- gas-phase reaction Sn(NMe2)2(OiPr)2 → Sn(NMe2)(OiPr)2 + NMe2: a collision-limit estimate on CCSD(T)//PBE0-D3(BJ) (remark: not checked against measurements; the program warned about an electronic state) common logarithm of an upper bound on the high-pressure-limit rate constant in s⁻¹ at 200 °C -12.4, common logarithm of an upper bound on the high-pressure-limit rate constant in s⁻¹ at 300 °C -6.6, common logarithm of an upper bound on the high-pressure-limit rate constant in s⁻¹ at 400 °C -2.5
- atomic O adsorbed on diamond(100)-(2×1), with one H on each dimer atom, coverage 0.99 per nm², reacted: OH (with H from the surface, on C): r²SCAN+rVV10 adsorption energy contribution from nonlocal vdW correlation -0.10 eV
- gas-phase negative ion formation via e⁻ + SbOF₃ → SbF₃ + O⁻: ωB97M-V//ωB97X-D3(BJ) (remark: not checked against measurements; unsure, as CCSD(T) disagrees) thermochemical onset at 0 K 0.30 eV
- the gas-phase dissociative ionization e⁻ + SnH2(CO) → SnH2⁺ (as loosely held pieces) + CO + 2 e⁻: ωB97M-V//ωB97X-D3(BJ) (remark: not checked against measurements) thermochemical onset at 0 K 8.10 eV
- a-SiO₂ with 4.1 Si-CH₃ groups/nm², etch step (*O)3Si(CH3) + HF(g) + H2O(g) → (*O)3SiF + CH4(g) + H2O(g) (HF replacing CH3, with H2O as the proton's relay), at the Si that starts bonded to O at 1.61, O at 1.64, O at 1.66 and C at 1.84 Å, whose 1.84 Å bond breaks, 1.45 nm² cell: HSE06-D3(BJ)//r²SCAN+rVV10 with a ωB97M-V cluster correction (remark: not checked against measurements; one patch of a glass that a learned potential made; one site of one small amorphous model) pre-reaction coadsorption energy of the two molecules (negative values indicate binding) -0.88 eV
- polar orthorhombic Hf₀.₅Zr₀.₅O₂ with Ce substituting for 6.25% of the cations, (001) film at +2% biaxial strain, one quasi-random Hf15Zr15Ce2O64 cell, single domain, axis 1 the long one and 3 along the polarization as counted from fluorite: r²SCAN (remark: not checked against measurements) elastic stiffness coefficient c44 (Voigt notation) 82 GPa, elastic stiffness coefficient c55 (Voigt notation) 57 GPa, elastic stiffness coefficient c66 (Voigt notation) 94 GPa
- beta-silicon nitride in P6₃/m, no. 176, (C_N–C_Si) defect complex, charge +1, C1 symmetry, local vibrational mode: the 2nd highest of 4, in a phonon gap: PBEsol at r²SCAN's lattice (remark: its lab check passed, but had no case like this; the structure may be metastable in r2SCAN) harmonic mode frequency ω (84-site supercell, Brillouin zone sampled at one point) 801 cm^-1
- RuTi in Pm-3m, W migration by the vacancy mechanism, on Ti's site, paired with a vacancy of Ti: r²SCAN q_Bader(W) at the transition state 0.67 e, μ(W) at the transition state 0.0 μ_B, relaxation volume at the saddle point 0.6 Å³, minimum W-Ru distance at the transition state 2.39 Å
- a-HfO₂-coated MoS₂ monolayer, O atom (bonded to 3 Hf at 2.03 to 2.10 Å; 6.3 Å into the amorphous HfO2 from the interface) in a stack: HSE06 on HSE06+D3(BJ) geometries (remark: one small model of the interface) ground-state intrinsic atomic orbital (IAO) charge on the oxygen atom -0.76 e
- freestanding (101)-oriented ZrO₂ thin film 6 cation layers thick, cut from the ferroelectric orthorhombic Pca2_1 phase, polar axis c, bare: r²SCAN+rVV10 (remark: the same calculation in HSE06 missed its lab check; it may have no barrier to the lower form; only metastable; the k-mesh can miss a band edge) ionization energy (IE) from the bulk VBM at the face with positive polarization charge 5.83 eV, E_vac − E_VBM(bulk) at the negative polar surface 7.31 eV
- bare Mo(110) surface against an AlN(0001) surface with mixed NH₂/NH₃ termination, three NH₂ for every NH₃ on the top Al atoms, initial uptake of MoF6 with no inhibitor, precursor at 10 Pa: transition-state theory on r²SCAN+rVV10 (no better than guessing on published processes) (remark: this method missed its lab check on sticking probabilities; first steps on ideal surfaces, not a film's selectivity; this approach missed its lab check on selectivity; uptake on AlN may be too low; uptake on Mo(110) may be too high) log10 of the ratio of the uptake rate on Mo(110) to that on AlN at 250 °C 4.5, log10 of the ratio of the uptake rate on Mo(110) to that on AlN at 400 °C 4.5, log10 of the ratio of the uptake rate on Mo(110) to that on AlN at 550 °C 4.5
- (21-31) TB in h.c.p. Re: r²SCAN (remark: not checked against measurements) work of separation per unit area 5.43 J/m^2
- bare Ru(0001), surface Ru atom (bonded to H and 9 Ru, and to C of the adsorbate; 0.1 Å above the adsorbate-free surface's top heavy atom) beside reacted Hf(MeCp)2Me(OMe) (split into C13H17HfO (on Ru) and CH3 (on Ru)), coverage 0.63 per nm²: r²SCAN+rVV10 (remark: other products may be lower) length of the Ru–H bond 1.92 Å, shortest Ru–Ru bond length 2.62 Å, d_max(Ru–Ru) 2.75 Å, Ru–C bond length to the adsorbate 2.56 Å
- AlCl₃ adsorbate on a fluorinated wz-ZnO(0001) slab with 5.6 bridging F per nm², coverage 0.92 per nm², intact: r²SCAN+rVV10 (remark: not checked against measurements; partly dissociated, with a bond stretched by over 18%; the slab has an unscreened polarization field; counts from the monomer, though the vapour can be largely dimers; at best metastable, as a reacted form is lower in r2SCAN+rVV10; a bond of the surface opens) adsorption energy, defined as E(adsorbate/surface) − E(surface) − E(free adsorbate) -3.68 eV
- nickel monosilicide in Pnma, no. 62, Cl interstitial migration, at rest Cl takes a site of Si and pushes that atom out, in the fastest direction, along [010]: r²SCAN+rVV10 + harmonic transition-state theory on rescaled r²SCAN geometries and vibrations (remark: not checked against measurements; the small cell strains the interstitial, raising its energy; the small cell strains the saddle, raising its energy; one saddle of the network is mostly a move of host atoms, with an assumed prefactor; an unconverged hop may be higher; a lower path may have been missed; most of the impurity would be trapped at vacancies, so a measured diffusivity would be lower; reaching this path from the most stable site may cost more) log10 diffusivity (m²/s, T = 100 °C) -29.0, log10 diffusivity (m²/s, T = 400 °C) -19.0, log10 diffusivity (m²/s, T = 800 °C) -14.4, activation energy for diffusion from the Arrhenius slope at 400 °C 1.65 eV, log10 of the diffusion pre-exponential factor D0 (m²/s) at 400 °C -6.6
- cubic boron arsenide, Sn_B: r²SCAN with HSE06 band edges (remark: a further charge may be stable; this method missed its lab check) maximum stable charge state, q_max 1 e, lower limit of the stable charge states 0.00 e
- 4H-SiC in P63mc, C on Si's site next to P on Si's site, 4H polytype, charge +1, C1 symmetry, local vibrational mode: the 2nd highest of 7, mostly of atoms other than the defect's C and P, in a phonon gap: HSE06 at r²SCAN's lattice (remark: its lab check passed, but had no case like this) ω_harm 725 cm^-1
- RP-phase Sr₃Ti₂O₇, (001) film at -2% biaxial strain, space group Ccce: r²SCAN+rVV10 (remark: not checked against measurements) fractional contribution of oxygen to the valence band edge 0.97, Ti character of the CBM 0.95
- vacuum-separated Hf₀.₅Zr₀.₅O₂ (211) slab containing 5 cation planes and constructed from the antipolar orthorhombic structure (space group Pbca), indexed on a 10.0 × 5.2 × 5.1 Å cell, Hf and Zr in alternate planes, with 8 H2O taken up on each face per 90 Å² cell: r²SCAN+rVV10 (remark: not checked against measurements; some molecules are loosely bound and turn easily; sensitive to the arrangement of H) cation interlayer distance d_1,2, counted from the higher-vacuum-level face 2.938 Å, cation interlayer distance d_2,3, counted from the higher-vacuum-level face 2.948 Å, cation interlayer distance d_3,4, counted from the higher-vacuum-level face 2.948 Å, cation interlayer distance d_4,5, counted from the higher-vacuum-level face 2.943 Å
- cassiterite (tin dioxide), vanadium incorporated on the Sn sublattice, charge +1, no free-carrier scattering, 1e20 defects/cm³: PBEsol (partly with r²SCAN force constants) + T-matrix and Boltzmann transport (remark: the same calculation in r2SCAN missed its lab check on dopants that give free carriers; the defect's scattering is probably a little low; the change in the bonds probably reaches beyond the atoms calculated) average phonon-defect relaxation rate 1/τ at 1.5 THz, force-constant change only 36 ns⁻¹, average phonon-defect relaxation rate 1/τ at 2 THz, force-constant change only 12 ns⁻¹, average phonon-defect relaxation rate 1/τ at 3 THz, force-constant change only 65 ns⁻¹, average phonon-defect relaxation rate 1/τ at 4 THz, force-constant change only 61 ns⁻¹, average phonon-defect relaxation rate 1/τ at 6 THz, force-constant change only 54 ns⁻¹, average phonon-defect relaxation rate 1/τ at 8 THz, force-constant change only 130 ns⁻¹
- TiOsSi in Ima2, no. 46, r2SCAN structure, axes c < a < b: HSE ballistic conductance per unit area across the (001) plane 0.114 ×10¹⁵ S/m², ballistic conductance per unit area across the (100) plane 0.209 ×10¹⁵ S/m², ballistic conductance per unit area across the (010) plane 0.104 ×10¹⁵ S/m², ballistic conductance per unit area across the (110) plane 0.199 ×10¹⁵ S/m², ballistic conductance per unit area across the (101) plane 0.173 ×10¹⁵ S/m², ballistic conductance per unit area across the (011) plane 0.119 ×10¹⁵ S/m²
- amorphous Cu₅₀Ta₅₀ with one Cu atom replaced by Rh, mean over sites: r²SCAN (remark: not checked against measurements; a learned potential made the glass; only 2 sites gave a value) substitution energy relative to bulk Rh and bulk Cu -1.11 eV
- amorphous InGaZnO4, O atom (bonded to 1 Ga and 2 Zn; 1.67 Å from the defect) at interstitial H (charge -1; as a hydroxyl; nearest metals Zn at 2.4 Å, Ga at 2.5 Å, Ga at 2.7 Å, Zn at 2.9 Å and Zn at 2.9 Å): r²SCAN (remark: such values missed their lab check; a learned potential made the glass; it may ionize in a larger cell; metals trap two of the electrons, and in HSE06 such forms are almost never as stable as charge +1) ¹⁷O NMR quadrupolar coupling parameter C_Q 3.98 MHz, asymmetry ηQ of the quadrupole coupling tensor 0.79
- gaseous Si(NMe2)3(Me-amd), Me-amd: N,N'-dimethylacetamidinato: PBE0-D3(BJ) smallest Si-N interatomic distance, central atom to ligand 1.717 Å, longest silicon-nitrogen distance from centre to ligand 3.955 Å, intrinsic atomic orbital (IAO) charge of the central Si atom 1.48 e, Bader charge of the central Si atom 3.15 e
- bare α-Al2O3(0001), C atom (in CF; bonded to F, and to O and Al of the surface) of reacted CF2 (split into CF (on Al and O) and F (on Al)), coverage 0.73 per nm²: PBEsol ΔSCF on r²SCAN+rVV10 geometries (remark: not checked against measurements; other products may be lower; less sure, as electrons probably drifted into a level that the hole pulls down) XPS chemical shift of C 1s vs. C bonded to 2 F in CF₂(g) -4.54 eV
- gaseous OsCp, name: (cyclopentadienyl)osmium: binary-encounter-Bethe (BEB) theory on Hartree-Fock orbitals with an ωB97M-V threshold (remark: not checked against measurements; Hartree-Fock's electronic state may differ from DFT's; a structure keeps a stray imaginary mode) total cross section for ionization by electron impact at 8 eV 0.818 Å², total cross section for ionization by electron impact at 10 eV 1.67 Å², total cross section for ionization by electron impact at 12 eV 3.05 Å², total cross section for ionization by electron impact at 15 eV 5.08 Å², total cross section for ionization by electron impact at 20 eV 8.45 Å², total cross section for ionization by electron impact at 30 eV 13.1 Å²
- electron-induced cleavage of a free TaO(NH₂)₂ molecule into neutral TaO(NH₂), the NH₂⁺ fragment ion and 2 outgoing electrons: r²SCAN-D4//ωB97X-D3(BJ) (remark: not checked against measurements) thermochemical onset at 0 K 15.72 eV
- NH(a) → H(a) + N(a) dissociation step on the W(110) facet: rev-vdW-DF2 (remark: this method missed its lab check) ETS − EIS, with the adsorbed reactant as initial state 1.24 eV
- single O-for-Ir substitution 4.4 Å under the mixed Al–Ir termination of IrAl(110), O relaxes off the site: rev-vdW-DF2 (remark: this method missed its lab check on pure metals) E_sub (O from H₂O(g) − H₂(g), Ir to Ir(s)) 2.23 eV
- appearance of Br⁺ from gaseous YBr₃ under electron impact (co-products: YBr₂ + 2 e⁻): ωB97M-V//ωB97X-D3(BJ) (remark: not checked against measurements) thermochemical onset at 0 K 16.33 eV
- gas-phase reaction B(OEt)3 → BH(OEt)2 + MeCHO: transition-state theory on ωB97M-V//PBE0-D3(BJ) (remark: not checked against measurements) log10 k_uni (s⁻¹) in the high-pressure limit at 200 °C -17.9, log10 k_uni (s⁻¹) in the high-pressure limit at 300 °C -12.3, log10 k_uni (s⁻¹) in the high-pressure limit at 400 °C -8.4
- scandium trialuminide in Pm-3m, no. 221, isolated 0.43 nm thick (110) slab, 3 atomic layers, both faces Al-terminated: PBEsol on rescaled r²SCAN geometries (remark: this method missed its lab check on elements' work functions) work function Φ 4.29 eV